formula & space group & case & theory & remark & magnetization M [μB/atom] \\
\hline
Fe2Pd8Au & C2/m & (001) surface, 11.8 Å film & PBEsol & - & 0.82 \\
PuSb$_{2}$(110) surface & No. 64 & 8.6 Å thick layer & rVV10 & - & 1.78 \\
La2FePdO6 & R-3 & (11-20) surface, 5.6 Å film & HSE06 & not the ground state & 0.40 \\
Ti$_{5}$Zn$_{4}$Al & No. 123 & - & HISS & - & 0.49 \\